DFT results

Crystal; Case; Functional; Remark; Result
hydroxylated monoclinic ZrO2(-111), with 4.5 bridging OH per nm²; C atom (bonded to 3 H and C) of intact adsorbed Si(nPr)(OMe)3, coverage 0.75 per nm²; r2SCAN+rVV10; a bond of the surface opens; "bond length d(C-H) 1.09 Å; r(C-C) 1.52 Å; height above the topmost non-hydrogen atom of the adsorbate-free surface 4.6 Å"
bare Cu2O(111); C atom (bonded to 3 H and O) of intact adsorbed MeOH, coverage 0.81 per nm²; r2SCAN+rVV10; "another termination may be more stable; the surface is metastable, as it has a lower form; includes a rearrangement of the slab"; "bond length d(C-H) 1.09 Å; bond length d(C-O) 1.45 Å; height above the topmost non-hydrogen atom of the adsorbate-free surface 2.1 Å"
bare, unpassivated (-111) surface of the monoclinic polymorph of HfO2; "C atom (in C3H7O; bonded to H, O and 2 C) of the adsorbed product of the step Ti(OiPr)4 → Ti(OiPr)3* + OiPr*, at a coverage of 0.76/nm²"; r2SCAN+rVV10; the product may have lower forms; "bond length d(C-H) 1.10 Å; bond length d(C-O) 1.40 Å; r(C-C) 1.52 Å; height above the topmost non-hydrogen atom of the adsorbate-free surface 2.4 Å"
Ge(100)-(2×1), with one SH and one H on each dimer, and every SH on the same side of the row; "C atom (in C2H6Al; bonded to 3 H and Al; one of 2 alike) of the adsorbed product of the step S-H* + AlMe3 → S-AlMe2* + CH4, coverage 0.78 per nm²"; r2SCAN+rVV10; the product may have lower forms; "bond length d(C-H) 1.09 Å; bond length d(C-Al) 1.95 Å; height above the topmost non-hydrogen atom of the adsorbate-free surface 2.6 Å"
clean NiAl(110); C atom (bonded to 2 H, N and C) of intact adsorbed EtNH2, at a coverage of 1.08/nm²; r2SCAN+rVV10; -; "bond length d(C-H) 1.09 Å; bond length d(C-N) 1.48 Å; r(C-C) 1.52 Å; height above the topmost non-hydrogen atom of the adsorbate-free surface 3.1 Å"
clean CoSi2(111) surface with Si–Co–Si trilayer termination; "C atom (in CH3; bonded to 3 H, and to Si of the surface) of reacted AlMeCl2 (split into AlCl2 (on Co) and CH3 (on Si)), at a coverage of 0.91/nm²"; r2SCAN+rVV10; other products may be lower; "bond length d(C-H) 1.09 Å; C–Si bond length to the surface 1.89 Å; height above the topmost non-hydrogen atom of the adsorbate-free surface 1.9 Å"
silanol-terminated SiO2 (α-cristobalite, (101) face) with 4.9 single ≡Si–OH sites per nm²; "C atom (in a molecule with no bond to the surface; bonded to 3 H and Si) of intact adsorbed SiMe(OMe)3, at a coverage of 0.61/nm²"; r2SCAN+rVV10; -; "bond length d(C-H) 1.09 Å; bond length d(C-Si) 1.85 Å; height above the topmost non-hydrogen atom of the adsorbate-free surface 3.8 Å"